Calculated properties

Crystal, Space group, System, Method, "log₁₀ of the copper tracer diffusion coefficient D* (or its upper limit) in the pristine crystal at 600 K, from MD with a universal interatomic potential [cm²/s]", log10 of the Cu-ion conductivity (or its upper bound) at 600 K in the defect-free crystal from MD with a universal machine-learning potential [S/cm], Activation energy for Cu diffusion in the perfect crystal from MD with a universal potential [eV]
Cu6SeS2, P41212, "element: Cu, temperature: 600, vacancies: 0", "PET-MAD, by classical dynamics", -4.85, 0.53, 0.16